Computed values

We ran harmonic transition-state theory on optB88-vdW//rev-vdW-DF2 on the reaction SiH4* + F* → SiH3* + HF* on Si-terminated PtSi(011) (axes b < a < c) precovered with 5.1 F per nm² (1.58 nm² cell) (remark: the same calculation in rev-vdW-DF2 missed its lab check on clean surfaces' barriers; it may split as it lands; the surface itself rearranges; the barrier may be too high, as the path starts above the reactants' lowest state) and found that its log10 of the forward rate constant in site⁻¹ s⁻¹ at 200 °C and unit coverages is -9.7, its log10 of the forward rate constant in site⁻¹ s⁻¹ at 300 °C and unit coverages is -5.9 and its log10 of the forward rate constant in site⁻¹ s⁻¹ at 400 °C and unit coverages is -3.2. We ran rev-vdW-DF2 on an ordered monolayer of the amine C10H6F17N (R-NH2 → RNH2*, R = 1H,1H,2H,2H-perfluorodecyl) on clean AlN(10$\bar{1}$0) (2.59 molecules per nm², 2 per cell) (remark: this kind of calculation missed its lab check; such tilts were far too large; protons moved, so the layer isn't quite the equation's product) and found that its mean tilt angle θ of the tails relative to the surface normal is 52 °. We ran r2SCAN+rVV10 on charge-compensated Sc-doped tetragonal ZrO$_2$ (P42/nmc) with Sc on 12.5% of cation sites and vacancies on 3.12% of O sites (clamped to the polar phase's (001) plane at +2% biaxial strain, in its own lowest orientation, one quasi-random Zr28Sc4O62 cell) (remark: this method missed its lab check; the tetragonal cell is distorted, and is tetragonal only on average) and found that its direction-averaged clamped-strain static permittivity is 18.3, its static relative permittivity perpendicular to the film plane, strain held fixed, 4-fold axis lying in the plane is 19.5, its smallest eigenvalue of the static ε$_r$ tensor at zero strain change is 15.2, its intermediate principal static dielectric constant at constant strain is 19.8 and its largest eigenvalue of the static dielectric tensor at fixed strain is 20.0. We ran HSE06 on silicon on the zirconium site neighboring tantalum on the zirconium site in baddeleyite (ZrO$_2$) (charge 0, spin 1/2, about C1 symmetry, nucleus: O with 1 Si at 1.66 Å and 2 Zr at 2.14 to 2.20 Å, 1.66 Å from the atom with the most spin) (remark: this charge is never the stable one) and found that its ¹⁷O Fermi contact term is -64.7 MHz, its anisotropic ¹⁷O hyperfine coupling constant b (A∥ = a + 2b) is -8.77 MHz, its ¹⁷O C$_Q$ is -3.31 MHz, its η$_{EFG}$ is 0.56, its local spin population from Voronoi analysis is 0.055 electrons and its atomic s spin population ρ$_s$ (PAW sphere) is 0.007 electrons. When an N atom (bonded to 3 Si at 1.70 to 1.92 Å; 2.7 Å from the defect's centre; 1.0 Å into the amorphous Si3N4 from the interface) at an O vacancy (charge -1; spin moment 1 μB; 0.4 Å into the amorphous SiO2 from the interface) in a stack of SiO$_2$/Si$_3$N$_4$ stack is calculated with r2SCAN ΔSCF on HSE06 geometries (remark: atoms' shifts narrowly missed their lab check; one small model of the interface; the mean of any spin-split line; the carrier is trapped on other atoms nearby), the defect-induced shift in the N 1s binding energy of the same atom is -1.52 eV. We ran harmonic transition-state theory on RPBE//rev-vdW-DF2 on the ligand-release step Mo((CH$_3$)$_3$CN)2(N(CH$_3$)$_2$)2_ads → Mo((CH$_3$)$_3$CN)(N(CH$_3$)$_2$)2_ads + (CH$_3$)$_3$CN_ads on Zn-precovered Mo(110) (14.3 Zn per nm²) (1.75 nm² cell) (remark: may be too fast, as any rise to the separated fragments isn't counted; the reactant is unbound in this method, so this means little) and found that its log10 of the forward rate coefficient in s⁻¹ at 200 °C is -15.7, its log10 of the forward rate coefficient in s⁻¹ at 300 °C is -11.0 and its log10 of the forward rate coefficient in s⁻¹ at 400 °C is -7.6. When indium-doped Zn$_2$SnO$_4$ (P$_{4122}$) (In on 3.12% of Zn sites, 7.7 × 10²⁰ In atoms per cm³) (periodic array of neutral dopants, site beside 6 O, at the undoped r2SCAN lattice, a competing form, moved to the site beside 4 O, site symmetry 2) is calculated with r2SCAN (remark: not checked against measurements), the energy relative to the favoured configuration with site symmetry 2 is 0.08 eV, the interatomic distance from In averaged over its first nearest neighbors (1NN) is 2.058 Å, the length of the shortest bond to indium is 2.045 Å, the longest bond length around In is 2.071 Å and the displacement Δr of In relative to the host lattice site is 0.01 Å. When the fluorine interstitial neighboring the oxygen interstitial in zinc-blende SiGe (an ordered alloy, charge +1, Cs symmetry, local vibrational mode: the 2nd highest of 5, mainly a stretch of Si-F) is calculated with r2SCAN, the harmonic frequency shift on substituting ³⁰Si for ²⁸Si at a neighboring site 1.61 Å from the defect O atom is -8.0 1/cm. When N on O's site next to N on O's site in alpha-quartz GeO2 (P3121) (charge +1, spin 1/2, about C1 symmetry, nucleus: Ge with 3 O at 1.71 to 1.74 Å and 1 N at 1.92 Å, 2.72 Å from the atom with the most spin) is calculated with PBEsol on HSE06 geometries (remark: the isotropic part lacks core polarization), the a$_{iso}$(⁷³Ge) is 5.84 MHz and the anisotropic ⁷³Ge hyperfine coupling constant b (A∥ = a + 2b) is 0.32 MHz. When ScN (Fm$\bar{3}$m) (in tension along [111], other stresses relaxed) is calculated with r2SCAN, the stiffness of the softest long-wavelength acoustic mode at a tensile strain of 7.5% is 88.0 GPa. When gaseous GaFI2 is calculated with ωB97X-D3(BJ), the total dipole moment is 1.55 D. When the reaction O-H* + Sn(tBu)(NMe2)3 → O-Sn(tBu)(NMe2)2* + HNMe2 (first ligand exchange) on hydroxylated α-Al2O3(0001), with 15.3 bridging OH per nm² (1.37 nm² cell) is calculated with rev-vdW-DF2//r2SCAN+rVV10 (remark: not checked against measurements), the pre-reaction adsorption energy (negative = energetically favorable) is -1.03 eV, the reaction energy at the best site found, after byproduct desorption and relative to the separated reactants is -1.25 eV and the net energy change for adsorption plus surface reaction, starting from separated reactants and excluding product desorption is -0.21 eV. When copper on the tin site in cassiterite (SnO$_2$) (charge -1, 2 unpaired electrons, no free-carrier scattering, 1e20 defects/cm³, averaged over directions) is calculated with r2SCAN + T-matrix and Boltzmann transport (remark: this method missed its lab check on dopants that give free carriers; the defect's scattering is probably a little low; leaves out scattering by the defect's spin or reorientation), the suppression of the phonon thermal conductivity at 300 K is 14 % and the thermal resistivity increment ΔW (300 K) is 3.6 m K/kW. When a Ga atom (bonded to 4 O; 3.90 Å from the defect) at an O vacancy (charge 0; the missing O was bonded to 3 Ga; nearest metals Ga at 1.4 Å, Ga at 1.7 Å, Ga at 2.0 Å, Ga at 3.3 Å and Ga at 3.7 Å) in amorphous phase of In-Ga-Zn-O with 1:4:1 cation stoichiometry is calculated with r2SCAN (remark: not checked against measurements; a learned potential made the glass; includes a lasting rearrangement of the glass; with the core hole its sign may differ), the initial-state gallium 1s core-electron binding energy minus its mean value in the film without defects is 0.29 eV and the initial-state Ga 1s core-level binding energy shift relative to the same atom in the defect-free structure is 0.60 eV. We ran HSE06 on r2SCAN geometries on a Ga atom (bonded to 5 O at 1.84 to 2.25 Å) in amorphous oxide of Ga and Zn in the atomic ratio 2:1 (defect-free, quenched sample 4) (remark: such values missed their lab check; a learned potential made the glass) and found that its C_Q(⁷¹Ga) is -9.8 MHz. When the recoil ejection of Nb from the surface of pristine Nb(100) (kick along the outward normal to the Nb atom, which has 9 Nb-Nb bonds to the surface and is outermost, 0.87 nm² cell at 0 K) is calculated with r2SCAN molecular dynamics (remark: this method missed its lab check on differences between elements' cohesive energies), the energy threshold for recoil-induced ejection (E$_{thr}$) is 7.42 eV and the ratio of the recoil energy threshold to the removal energy with atoms held fixed is 1.07.